DFT results

PBEsol predicts that ordered Ta₁.₅Nb₁.₅Pt (Pmm2) has a lowest zone-centre optic mode frequency (negative when imaginary) of 65.92 1/cm. HSE06 gives GeSnS2Te2 (P-3m1) (remark: doubtful: it includes the strain energy of another functional's geometry) an enthalpy of formation of 0.03 eV/atom. LDA gives LaNiO₂ (lanthanum nickel oxide) (P4/mmm) a mean density of states in a window of roughly ±0.2 eV centred on EF of 0.328 states/eV per atom, a ⟨vF⟩ of 4.661 10⁵ m/s, a spin polarization ratio near the Fermi energy of -7.79 % and a maximum site-projected spin moment of 0.099 μB. Experimentally, AgInTe2 (chalcopyrite, I-42d) has a refractive index of 3.4. r²SCAN predicts that AgInTe₂ (silver indium telluride) (Pmc2₁) has a lowest photon energy hν with α ≥ 10 μm⁻¹ of 1.950 eV, an optical reflectivity at a wavelength of 589 nm of 29.67 %, a real refractive index (589 nm) of 3.276, an imaginary part of the refractive index at 589 nm of 0.589, a real refractive index (193 nm) of 1.395 and an imaginary part of the refractive index at 193 nm of 2.058. r²SCAN gives Ba₂SrCaTe₄ (barium strontium calcium telluride) (P2/m) a harmonic mean of the directional hole effective masses of 0.420 m_0, a Hill shear modulus of 20.32 GPa, a Hill-averaged Young's modulus of 50.76 GPa, a ν (Hill average) of 0.249 and a longitudinal wave velocity of the polycrystalline aggregate of 3.559 km/s. PET-OMat-S (machine-learned potential) gives Y3AlN (Pm-3m) an average volume per atom of 21.8 Å³ per atom. HISS gives intermetallic FeSnPb (Ima2) (AFM, alternating (110) planes) (remark: doubtful: this method may have relaxed the cell to another structure than the given one) an average volume per atom of 22.6 Å³ per atom. PBEsol predicts that Hf₂Ge (hafnium germanide) (I4/mcm) (biaxially strained by -1.6% in the (110) plane) (remark: doubtful) has a ΔE vs. the undeformed cell of 9.029 meV per atom. HSE06 predicts that InGaB2P4 (C2) (Amm2 order) has an a-axis lattice constant of 3.527 Å, a b-axis length of 7.074 Å, a c lattice constant of 10.70 Å, a mass density of 4.107 g/cc and a mean NN distance of 2.133 Å. HSE06 gives ScHfTaO₆ (scandium hafnium tantalum oxide) (P3̄1c) (biaxially strained by -2.25% in the (0001) plane) an average volume per atom of 11.8 Å³ per atom. As measured, Xe (solid) at ambient pressure has a band gap of 9.28 eV (ionization to conduction band bottom). r2SCAN+D3(BJ) gives Xe (xenon) (Im3̄m) (under 3 GPa pressure) a calculated band gap Eg of 7.09 eV. LAK gives TaNa₂CsSe₃O (Cm) (under 1 GPa pressure) a harmonic mean of the directional hole effective masses of 1.188 m_0. LDA gives MoReTe₄ (molybdenum rhenium telluride) (P6̄m2) a maximum site-projected spin moment of 0.000 μB. r2SCAN+D3(BJ) gives TaVCS₂ (P3m1) an enthalpy of formation of -1.01 eV/atom. vdW-DF-C09 gives intermetallic Nb₇Mo (P4/mmm) (biaxially strained by -1.5% in the (110) plane) a mean density of states in a window of roughly ±0.2 eV centred on EF of 1.259 states/eV per atom. MACE-MPA-0 (machine-learned potential) gives Li₃CeSb₂ (lithium cerium antimonide) (P3̄m1) ([112̄0], [11̄00] shear strain component = +3.6%) a ΔE vs. the undeformed cell of 3.062 meV per atom and a shear stress σs of 1.226 GPa.